* reaction Mo(PF3)6(gas) + 2/3 Si3H8(gas) ⟶ MoSi2(solid) + 6 PF3(gas) + 8/3 H2(gas): r2SCAN+rVV10//rev-vdW-DF2 (remark: this method missed its lab check, putting depositions too far uphill) Δ_rG at 200 °C, p_i = 1 bar for every gas -2.97 eV, Δ_rG at 300 °C, p_i = 1 bar for every gas -3.98 eV, Δ_rG at 400 °C, p_i = 1 bar for every gas -4.97 eV
* reaction 13/2 [Al(N(CH3)2)3]2(g) + 12 Ti(CH3)Cl3(g) → Ti3Al(s) + 12 Al(N(CH3)2)2(CH3)(g) + 9 TiCl4(g) + 15/2 HN(CH3)2(g) + 15/2 CH3NCH2(g): rev-vdW-DF2 (remark: this method missed its lab check, putting depositions too far uphill) Δ_rG at 300 °C, p_i = 1 bar for every gas 3.90 eV, Δ_rG at 400 °C, p_i = 1 bar for every gas 0.84 eV